{"compound": "gaseous B(SMe)3", "system": "name: tris(methanethiolato)borane", "method": "ωB97M-V//ωB97X-D3(BJ)", "remark": "the ion is at best metastable", "contribution of boron 2p atomic orbitals to the molecular orbital holding the excess electron in the relaxed anion [%]": 51, "contribution of sulfur 3p atomic orbitals to the molecular orbital holding the excess electron in the relaxed anion [%]": 22, "contribution of boron 2s atomic orbitals to the molecular orbital holding the excess electron in the relaxed anion [%]": 5, "contribution of carbon 2p atomic orbitals to the molecular orbital holding the excess electron in the relaxed anion [%]": 5, "fraction of the relaxed anion's excess-electron orbital outside the occupied free-atom shells [%]": 12, "RMS radius of the excess-electron orbital in the relaxed anion [Å]": 2.2}
{"compound": "gaseous BCl2(NHMe)", "system": "name: dichloro(methylamino)borane", "method": "ωB97M-V//ωB97X-D3(BJ)", "remark": "the ion is at best metastable", "contribution of boron 2p atomic orbitals to the molecular orbital holding the excess electron in the relaxed anion [%]": 36, "contribution of boron 2s atomic orbitals to the molecular orbital holding the excess electron in the relaxed anion [%]": 17, "contribution of chlorine 3p atomic orbitals to the molecular orbital holding the excess electron in the relaxed anion [%]": 14, "contribution of nitrogen 2p atomic orbitals to the molecular orbital holding the excess electron in the relaxed anion [%]": 10, "fraction of the relaxed anion's excess-electron orbital outside the occupied free-atom shells [%]": 20, "RMS radius of the excess-electron orbital in the relaxed anion [Å]": 2.2}
{"compound": "gaseous B(tBu)Cl2", "system": "name: (tert-butyl)dichloroborane", "method": "ωB97M-V//ωB97X-D3(BJ)", "contribution of boron 2p atomic orbitals to the molecular orbital holding the excess electron in the relaxed anion [%]": 53, "contribution of chlorine 3p atomic orbitals to the molecular orbital holding the excess electron in the relaxed anion [%]": 17, "contribution of boron 2s atomic orbitals to the molecular orbital holding the excess electron in the relaxed anion [%]": 12, "fraction of the relaxed anion's excess-electron orbital outside the occupied free-atom shells [%]": 11, "RMS radius of the excess-electron orbital in the relaxed anion [Å]": 1.9}